First-principles data

Task: estimate the r2SCAN+rVV10 result for a substrate-free ZrO₂ film with a thickness of 6 cation layers, cut parallel to the (001) plane of the polar Pca21 crystal (polarization along c, 1×2 surface cell, positive and negative polar surfaces bearing 2 OH⁻ and 2 H⁺ respectively, Lu-doped (2 on Zr sites, with 1 O vacancy, per 53 Å² cell), dopants in the surface cation layer on the positive side) (remark: not checked against measurements).
Answer: average effective coordination number (ECN) of lutetium atoms 5.7, average bond length d_avg at the Lu site 2.203 Å, mean net atomic charge of Lu from Bader analysis 2.13 e, nearest-neighbor Lu–Lu distance 3.64 Å, closest Lu-to-O-vacancy distance 2.36 Å and average change in the vectors between bonded atoms far from any dopant 0.02 Å